First-principles data

Ga_As centre near the interface of HfO2-capped GaAs(110), at 7.3 Å into GaAs off interface 1, the GaAs (110) upper face bordering HfO2, with bonds to 4 Ga; HISS (remark: one site in one model; shallow levels aren't counted); most stable defect charge state with the Fermi energy at the valence-band maximum of GaAs: 1 e; stable charge state for the Fermi level at the GaAs conduction band minimum: -2 e